the reaction MoF6(g) + 3/2 SiH4(g) → Mo(s) + 3/2 SiF4(g) + 3 H2(g); ωB97M(2) with measured sublimation enthalpies (remark: the same calculation in ωB97M-V missed its lab check); reaction enthalpy at 298 K -8.21 eV